Calculated properties

oxygen vacancy, low-density amorphous InGaZnO₄, 5.53 g/cc, 168-atom supercell, sample 1
functional: HSE06 (relaxed in HSE06)
remark: a learned potential made the glass; not checked against measurements; the RPA puts such levels lower in energy
defect level +2/0 below EC (positive = below the CBM), with each charge state at its minimum-energy site: -0.01 eV

amorphous TiO₂ film surface with an areal OH density of 4.1/nm², reaction O-[C5H13O2Si]* + MoO2Cl2 → O-MoOCl2(O[C5H13O2Si])* at a full inhibitor layer of trimethoxy(propyl)silane (bound by Si(nPr)(OMe)3 + H* → SiC5H13O2* + CH4O; 2.0 per nm²), 1.46 nm² periodic slab, gas held at 10 Pa
functional: transition-state theory on optB88-vdW//r²SCAN+rVV10
remark: not checked against measurements; an unconfirmed saddle; one patch of a glass that a learned potential made; the product can fall back, so it assumes a further step that takes 1 s; with estimated vibrations
log10(net TOF / s⁻¹) at 250 °C, without competing reactions: -8.3
log10(net TOF / s⁻¹) at 400 °C, without competing reactions: -9.4
log10(net TOF / s⁻¹) at 550 °C, without competing reactions: -10.2

otherwise hydrogen-covered GaN (0001) face with a single Al atom incorporated at the closest equivalent outermost-layer site not directly bonded to the reaction center, reaction NH3(g) + CH3* → NH2* + CH4(g) (exchange with a surface group; the molecule's H atom bonds to the surface group's C atom, and the rest of the molecule stays on the surface) at a surface Ga atom, H coverage of 3/4 monolayer, adjacent Ga-H group, surface supercell of 1.05 nm²
functional: transition-state theory on HSE06-D3(BJ)//r²SCAN+rVV10
remark: not checked against measurements
common logarithm of the barrier-crossing frequency per free site, in s⁻¹, from the gas at 1 Torr and 700 °C: 3.9
common logarithm of the barrier-crossing frequency per free site, in s⁻¹, from the gas at 1 Torr and 900 °C: 3.6
common logarithm of the barrier-crossing frequency per free site, in s⁻¹, from the gas at 1 Torr and 1100 °C: 3.5
log10(k/s⁻¹) from the adsorbed state at 700 °C: 5.4
log10(k/s⁻¹) from the adsorbed state at 900 °C: 6.7
log10(k/s⁻¹) from the adsorbed state at 1100 °C: 7.6

4H-SiC in P63mc, vacancy of C next to a vacancy of C, 4H polytype, charge -1, spin 1/2, on the quasi-cubic site of C and the quasi-cubic site of C, about C1 symmetry, nucleus: Si with 4 C at 1.88 to 1.89 Å, 3.05 Å from the atom with the most spin
functional: DD-PBE0 on HSE06 geometries
local spin population from Voronoi analysis: 0.018 electrons

a-SiO₂ surface at a coverage of 4.1 Si-CH₃ nm⁻², etch step (*O)3Si(CH3) + HF(g) + HF(g) → (*O)3SiF + CH4(g) + HF(g) (HF replacing CH3, with a second HF as the proton's relay), at the Si atom initially coordinated to three O at 1.62, 1.64 and 1.67 Å and one C at 1.85 Å, breaking the 1.85 Å bond, 1.45 nm² supercell
functional: r²SCAN+rVV10
remark: this method missed its lab check on barriers; may include the release of crowding strain; one patch of a glass that a learned potential made; one site of one small amorphous model
ΔE‡ relative to the adsorbed reactants: 2.23 eV
transition-state energy relative to the separated reactants: 1.29 eV
activation energy of the reverse reaction starting from the adsorbed products: 3.43 eV

non-crystalline HfO₂ with 6.7 F atoms per square nanometre, reaction Hf* + 4 F* + HCOOH(g) → Hf vacancy + HfF3(HCOO)(g) + HF(g) at a top Hf atom (originally bonded to 5 F and 1 O), simulation cell with a 1.19 nm² cross-section parallel to the surface
functional: r²SCAN+rVV10
remark: this method missed its lab check on which materials etch; one patch of a glass that a learned potential made; the surface is metastable, as it has a lower form
overall reaction energy, normalized per atom removed: 4.49 eV

β-Si3N4 in P63/m, Ge on N's site, charge -2, spin 1/2, on the N site with 3 Si at a mean 1.74 Å, about Cs symmetry, nucleus: Si with 4 N at 1.67 to 1.74 Å, 3.05 Å from the atom with the most spin, mean of 2 alike
functional: HSE06
remark: this charge is never the stable one; the isotropic part lacks core polarization
²⁹Si HFC Axx (principal value of smallest magnitude): -105 MHz
intermediate-magnitude principal value of the ²⁹Si hyperfine tensor: -105 MHz
²⁹Si principal hyperfine coupling constant of largest magnitude: -123 MHz

ZrO₂, tetragonal, S.G. P42/nmc, cation sites 6.25% Ga and 6.25% Nb, stress-free, Zr₂₈Ga₂Nb₂O₆₄ SQS supercell, one configuration
functional: HSE06
remark: not checked against measurements; the tetragonal cell is distorted, and is tetragonal only on average
pseudocubic short-axis length: 5.061 Å
intermediate pseudocubic lattice constant: 5.064 Å
longest cell edge in the pseudocubic setting: 5.252 Å